G0W0@HSE06 (with r²SCAN's spin-orbit coupling added) run on Bi4Cd2O7I2 (P21), start: HSE06 finished: smallest direct quasiparticle gap from G0W0 on top of HSE06, including SOC = 3.28 eV, minimum direct gap minus fundamental gap (G0W0 on HSE06, with spin-orbit coupling) = 0.00 eV
DFT (PBEsol) run on YbAg3 (Pmmn) finished: mean linear thermal expansion coefficient at 300 K (full QHA, PBEsol) = 29.1 10⁻⁶/K, PBEsol thermal expansion mode cancellation ratio −α_neg/α_pos at 300 K = 0.0 %